Computed values

ωB97M-V/SMD//B3LYP-D4 gives the first transition state in the aqueous cleavage of the Si-C bond of SiF3-CH3 (a cluster model of a low-k organosilicate) by OH⁻ (2 further explicit waters, etchant at 1 mol/L, associative path; at this point: Si-O forms and H transfer) a Si-C Wiberg bond order (bond to the leaving group) of 0.84, an intrinsic atomic orbital charge on the central Si of 2.01 e, an intrinsic atomic orbital charge on the leaving C of -0.96 e and a Si-O Wiberg bond order (forming bond) of 0.06. ωB97M-V/SMD//B3LYP-D4 gives the second transition state in the aqueous cleavage of the Si-C bond of Si(OH)3-CH(SiH3)2 (a cluster model of SiC or SiCO) by OH⁻ (3 further explicit waters, etchant at 1 mol/L, associative path; at this point: Si-C breaks and H transfer) a Si-C Wiberg bond order (bond to the leaving group) of 0.21, an intrinsic atomic orbital charge on the central Si of 1.87 e and an intrinsic atomic orbital charge on the leaving C of -1.37 e. ωB97M-V/SMD//B3LYP-D4 predicts that the intermediate in the aqueous cleavage of the Si-C bond of Si(OH)3-C2H5 (a cluster model of a low-k film, as made or after a plasma) by F⁻ (3 further explicit waters, etchant at 1 mol/L, associative path; at this point: adduct) has a Si-C Wiberg bond order (bond to the leaving group) of 0.74, an intrinsic atomic orbital charge on the central Si of 1.81 e, an intrinsic atomic orbital charge on the leaving C of -0.72 e and a Si-F Wiberg bond order (new bond) of 0.43. ωB97M-V/SMD//B3LYP-D4 gives the TS3 structure on the aqueous-phase pathway for Si–C scission of Si(NH2)3-CH2SiH3 (a molecular model of SiCN) by the HF2⁻ anion (3 further explicit waters, etchant at 1 mol/L, associative path; at this point: Si-C breaks and H transfer) a Si-C Wiberg bond order (bond to the leaving group) of 0.12, an intrinsic atomic orbital charge on the central Si of 1.82 e and an intrinsic atomic orbital charge on the leaving C of -1.23 e. ωB97M-V/SMD//B3LYP-D4 gives the third transition state in the aqueous cleavage of the Si-C bond of SiF3-CH3 (a cluster model of a low-k organosilicate) by F⁻ (1 further explicit water, etchant at 1 mol/L, associative path; at this point: Si-C breaks and H transfer) a Si-C Wiberg bond order (bond to the leaving group) of 0.37, an intrinsic atomic orbital charge on the central Si of 1.98 e and an intrinsic atomic orbital charge on the leaving C of -0.92 e. ωB97M-V/SMD//B3LYP-D4 gives the first transition state in the aqueous cleavage of the Si-C bond of Si(OH)3-C2H5 (a cluster model of a low-k film, as made or after a plasma) by F⁻ (3 further explicit waters, etchant at 1 mol/L, associative path; at this point: Si-F forms) a Si-C Wiberg bond order (bond to the leaving group) of 0.76, an intrinsic atomic orbital charge on the central Si of 1.81 e, an intrinsic atomic orbital charge on the leaving C of -0.73 e and a Si-F Wiberg bond order (forming bond) of 0.20. ωB97M-V/SMD//B3LYP-D4 gives the first transition state in the aqueous oxidation of the Si-C bond of Si(OH)3-CH2SiH3 (a cluster model of SiC or SiCO) by H2O2 with F⁻ (3 further explicit waters, etchant at 1 mol/L, its parts already together, multistep oxidation; at this point: Si-O forms and H transfer) a Si-C Wiberg bond order (bond to the leaving group) of 0.77, an intrinsic atomic orbital charge on the central Si of 1.77 e, an intrinsic atomic orbital charge on the leaving C of -1.12 e and a Si-O Wiberg bond order (forming bond) of 0.29. ωB97M-V/SMD//B3LYP-D4 gives the intermediate in the aqueous cleavage of the Si-C bond of SiF3-CH3 (a cluster model of a low-k organosilicate) by OH⁻ (3 further explicit waters, etchant at 1 mol/L, associative path; at this point: adduct) a Si-C Wiberg bond order (bond to the leaving group) of 0.78, an intrinsic atomic orbital charge on the central Si of 1.90 e, an intrinsic atomic orbital charge on the leaving C of -0.93 e and a Si-O Wiberg bond order (new bond) of 0.69. ωB97M-V/SMD//B3LYP-D4 predicts that TS2 of the aqueous Si(NH2)3-CH2SiH3 + F⁻ reaction (Si–C cleavage, cluster model of SiCN) (3 further explicit waters, etchant at 1 mol/L, associative path; at this point: Si-C breaks and H transfer) has a Si-C Wiberg bond order (bond to the leaving group) of 0.11, an intrinsic atomic orbital charge on the central Si of 1.83 e and an intrinsic atomic orbital charge on the leaving C of -1.24 e. ωB97M-V/SMD//B3LYP-D4 predicts that the first transition state in the aqueous cleavage of the Si-C bond of Si(OH)3-CH3 (a cluster model of a low-k organosilicate) by HF with H3O⁺ (3 further explicit waters, etchant at 1 mol/L, its parts already together, associative path; at this point: Si-F forms and 3 H transfers) has a Si-C Wiberg bond order (bond to the leaving group) of 0.80, an intrinsic atomic orbital charge on the central Si of 1.82 e, an intrinsic atomic orbital charge on the leaving C of -0.93 e and a Si-F Wiberg bond order (forming bond) of 0.21. ωB97M-V/SMD//B3LYP-D4 gives the first transition state in the aqueous cleavage of the Si-C bond of Si(OH)3-CH3 (a cluster model of a low-k organosilicate) by HF2⁻ (3 further explicit waters, etchant at 1 mol/L, associative path; at this point: Si-F forms) a Si-C Wiberg bond order (bond to the leaving group) of 0.79, an intrinsic atomic orbital charge on the central Si of 1.81 e, an intrinsic atomic orbital charge on the leaving C of -0.93 e and a Si-F Wiberg bond order (forming bond) of 0.19. ωB97M-V/SMD//B3LYP-D4 gives the second transition state in the aqueous cleavage of the Si-C bond of SiF3-CH(SiH3)2 (a cluster model of SiC or SiCO) by water (3 further explicit waters, in pure water, associative path; at this point: Si-C breaks and H transfer) a Si-C Wiberg bond order (bond to the leaving group) of 0.26, an intrinsic atomic orbital charge on the central Si of 1.98 e and an intrinsic atomic orbital charge on the leaving C of -1.30 e. ωB97M-V/SMD//B3LYP-D4 gives the first transition state in the aqueous oxidation of the Si-C bond of Si(OSiH3)3-CH3 (a cluster model of a low-k organosilicate) by H2O2 (3 further explicit waters, etchant at 1 mol/L, multistep oxidation; at this point: Si-O forms and 2 H transfers) a Si-C Wiberg bond order (bond to the leaving group) of 0.78, an intrinsic atomic orbital charge on the central Si of 1.75 e, an intrinsic atomic orbital charge on the leaving C of -0.90 e and a Si-O Wiberg bond order (forming bond) of 0.40. ωB97M-V/SMD//B3LYP-D4 gives the first transition state in the aqueous cleavage of the Si-C bond of Si(OH)3-CH(SiH3)2 (a cluster model of SiC or SiCO) by OH⁻ (3 further explicit waters, etchant at 1 mol/L, associative path; at this point: Si-O forms) a Si-C Wiberg bond order (bond to the leaving group) of 0.72, an intrinsic atomic orbital charge on the central Si of 1.79 e, an intrinsic atomic orbital charge on the leaving C of -1.29 e and a Si-O Wiberg bond order (forming bond) of 0.19. ωB97M-V/SMD//B3LYP-D4 gives the first transition state in the aqueous cleavage of the Si-C bond of Si(OSiH3)3-CH3 (a cluster model of a low-k organosilicate) by water (3 further explicit waters, in pure water, associative path; at this point: Si-O forms and 2 H transfers) a Si-C Wiberg bond order (bond to the leaving group) of 0.77, an intrinsic atomic orbital charge on the central Si of 1.74 e, an intrinsic atomic orbital charge on the leaving C of -0.90 e and a Si-O Wiberg bond order (forming bond) of 0.50. ωB97M-V/SMD//B3LYP-D4 gives the intermediate in the aqueous cleavage of the Si-C bond of Si(OH)3-CH2SiH3 (a cluster model of SiC or SiCO) by HF2⁻ (6 further explicit waters, etchant at 1 mol/L, associative path; at this point: adduct) a Si-C Wiberg bond order (bond to the leaving group) of 0.74, an intrinsic atomic orbital charge on the central Si of 1.81 e, an intrinsic atomic orbital charge on the leaving C of -1.11 e and a Si-F Wiberg bond order (new bond) of 0.44.